First-principles data

At the optB86b-vdW+SOC level, the (110) surface of IrCo2Ni2Al5 (P4mm) (4.1 Å film) (remark: doubtful) shows a WF of 4.89 eV.
At the AM05 level, the (100) surface plane of orthorhombic Ni₅In (Cmmm) (7.3 Å thick film) shows a WF of 4.48 eV.
According to HSE06, a (110)-oriented film of NbNi₂Sn (around 11 angstroms thick, outermost tin swapped out for aluminum) has a WF of 4.43 eV.
According to r²SCAN, a (010)-oriented film of CoPt₃Ni₃ (film thickness ~7 Å, plane indexed on the ordered lattice, Ru replacing the outermost Pt atoms) has a WF of 4.89 eV.